We ran PBEsol on monoclinic HfO$_{2}$ (P21/c) with compensating vacancies on 1.56% of the O sites and 6.25 cat.% Y successively filling adjacent cation planes perpendicular to the b axis of the polar phase (unstrained Hf$_{30}$Y$_{2}$O$_{63}$ supercell) and found that its ε$_{r}$^S (static, mean) is 18.1, its lowest principal low-frequency permittivity at constant strain, electronic plus ionic is 15.1, its ε$_{2}$^S (static, ε$_{1}$^S ≤ ε$_{2}$^S ≤ ε$_{3}$^S, principal values) is 18.8 and its highest principal static k value at fixed strain is 20.4.
We ran PW6B95-D3(BJ)//ωB97X-D3(BJ) on the gas-phase protolysis Pt(MeCp)(CH3)2(NH2) + NH3 → Pt(MeCp)(CH3)(NH2)2 + CH4 (remark: the same calculation in ωB97M-V missed its lab check on transition metals' reaction enthalpies) and found that its ΔH$_{rxn}$ at 298 K is 26.4 kJ/mol.